formula & symmetry & case & theory & root-mean-square displacement of the atoms from their lattice sites [Å] & largest principal strain against the perfect crystal at equal volume (in any cell, uncertain by up to 2 points) [%] \\
\hline
W & Im-3m & randomly placed Zn atoms on W sites, 12.0 per 100 lattice sites & DFT-PBEsol & 0.04 & 0.2 \\